When neutral V_{B} in UCrB4 (Pbam) (4h site at (0.11, 0.55, 0.5), B-rich conditions) is calculated with r²SCAN, the formation enthalpy is 2.6 eV.

When a neutral Rb vacancy in RbGe$_3$TaO$_9$ (P$\bar{6}$c2, no. 188) (Rb-rich) is calculated with r²SCAN, the formation enthalpy is 6.3 eV.

We ran r²SCAN on a neutral Co vacancy in InCo$_2$Y (Pmma, no. 51) (site 2e at 0.25 0 0.92, Co-rich) and found that its formation enthalpy is 1.1 eV.

When a neutral F vacancy in BaInBO$_3$F$_2$ (P6$_3$/m, no. 176) (F-rich) is calculated with r²SCAN, the formation enthalpy is 5.4 eV.

We ran r²SCAN on a neutral Ni vacancy in ZrNi$_2$Sb (P6$_3$/mmc, no. 194) (Ni-rich) and found that its formation enthalpy is 0.6 eV.

When a neutral Al vacancy in orthorhombic perovskite AlScO$_3$ (Al-rich) is calculated with r²SCAN, the formation enthalpy is 13.1 eV.

We ran r²SCAN on a neutral Ti vacancy in TaTiN$_2$ (P4/mmm, no. 123) (Ti-rich) (remark: Another defect let the crystal relax to a form that is 3 meV per atom lower, so the crystal may be unstable, though in a metal so small a gain may come from the sampling of k-points) and found that its formation enthalpy is 1.3 eV.

We ran r²SCAN on a neutral Au vacancy in Au$_2$Sc (I4/mmm, no. 139) (Au-rich) and found that its formation enthalpy is 1.7 eV.

We ran r2SCAN+rVV10 on a neutral Cu vacancy in CuBe2GaTe4 (I-42m) (Cu-rich) and found that its formation enthalpy is 0.4 eV.

When a neutral Cu vacancy in Pt2Cu5 (C2/m) (site 4i at 0.42 0 0.3, Cu-rich) is calculated with r²SCAN, the formation enthalpy is 1.2 eV.

We ran r²SCAN on a neutral Cl vacancy in CuBa$_2$O$_2$Cl (R$\bar{3}$m, no. 166) (Cl-rich) and found that its formation enthalpy is 4.9 eV.

We ran r²SCAN on a neutral La vacancy in Cu$_2$LaGe$_2$ (I4/mmm, no. 139) (La-rich) and found that its formation enthalpy is 4.8 eV.

We ran r²SCAN on a neutral O vacancy in ScLu$_3$O$_6$ (R$\bar{3}$, no. 148) (site 18f at 0.03 0.21 0.4, O-rich) and found that its formation enthalpy is 7.0 eV.

We ran r2SCAN+rVV10 on a neutral Cd vacancy in Cd3ZnTe4 (I-42m) (site 4d at 0 0.5 0.25, Cd-rich) and found that its formation enthalpy is 2.7 eV.

We ran r²SCAN on a neutral S vacancy in chalcopyrite AlCuS$_2$ (S-rich) and found that its formation enthalpy is 3.7 eV.

We ran r2SCAN+rVV10 on neutral V_{Te} in HgBeTe2 (I-42d) (Te-rich) (remark: ends as Hg on Te's site beside a vacancy of Hg) and found that its formation enthalpy is 2.1 eV.

We ran r²SCAN on a neutral Sr vacancy in Sr$_6$YAlB$_6$O$_{18}$ (R$\bar{3}$, no. 148) (Sr-rich) and found that its formation enthalpy is 10.4 eV.

When a neutral O vacancy in ZnSr$_2$O$_3$ (Pnma, no. 62) (site 4c at 0.02 0.25 0.4, O-rich) is calculated with r²SCAN, the formation enthalpy is 5.0 eV.

We ran r²SCAN on a neutral Zn vacancy in Zn2SnSiP4 (I-4) (site 2c at 0 0.5 0.25, Zn-rich) and found that its formation enthalpy is 3.5 eV.

We ran r²SCAN on a neutral Ti vacancy in orthorhombic TiY$_2$O$_5$ (Ti-rich) and found that its formation enthalpy is 14.1 eV.

When a neutral P vacancy in WO$_8$P$_2$ (C2/m, no. 12) (site 4i at 0.34 0 0.95, P-rich) is calculated with r2SCAN+rVV10, the formation enthalpy is 11.6 eV.

We ran r2SCAN+U on a neutral Al vacancy in AlMnCa$_2$O$_5$ (Ima2, no. 46) (Al-rich) and found that its formation enthalpy is 8.2 eV.

When a neutral O vacancy in Ge2ON2 (Cmc21) (O-rich) is calculated with r²SCAN, the formation enthalpy is 3.5 eV.

When a neutral Ni vacancy in ZnNi$_3$La$_3$ (Cmcm, no. 63) (site 8f at 0 0.43 0.58, Ni-rich) is calculated with r²SCAN, the formation enthalpy is 0.9 eV.